| crystal | case | functional | remark | energy change on moving the solute from its most stable bulk Mo site to the most stable segregation site (negative if bound) [eV] |
|---|---|---|---|---|
| Ni at the Σ13 (510)[001] symmetric tilt grain boundary in bcc Mo | 1.32 solute atoms per nm² | PBEsol | the same calculation in r2SCAN missed its lab check | -1.54 |